According to HISS, a missing oxygen atom with 2 added hydrogen atoms near the interface of HfO2/SiO2 on Si0.75Ge0.25(001) strained to the lattice of Si (in amorphous SiO2, 1.3 Å from interface 1, where SiO2 meets the top (001) surface of Si0.75Ge0.25) (remark: one site in one model; one charge is only metastable; the passivant doesn't stay bonded at the defect; its depth differs with its charge; the same calculation in HSE06 missed its lab check) has a Fermi level position above the Si0.75Ge0.25 VBM where the stable charge state changes between +2 and +1 of 1.41 eV and a Fermi level position above the Si0.75Ge0.25 VBM where the stable charge state changes between +1 and 0 of -3.63 eV.